Formula & Symmetry & Theory & Computed bandgap energy [eV] \\
\hline
hexagonal Ti$_{6}$BAs$_{2}$ & P$\bar{6}$2m & HSE & 0.00 \\